Calculated properties

With DFT (r2SCAN), we obtain for AgPd$_2$PtMg$_4$ (R-3m) an atomic volume of 16 Å^3/atom. With PET-OMat-S (machine-learned potential), we obtain for Ti$_6$ZrHfGe$_4$ (Amm2) an atomic volume of 17 Å^3/atom. Calculations on AuNb$_2$C (P6$_3$/mmc) ((11-20) in-plane biaxial strain of +1%) with MACE-MPA-0 (machine-learned potential) yield an atomic volume of 15 Å^3/atom. With MACE-MPA-0 (machine-learned potential), we obtain for InGa2NAsP (Cm) an atomic volume of 20 Å^3/atom.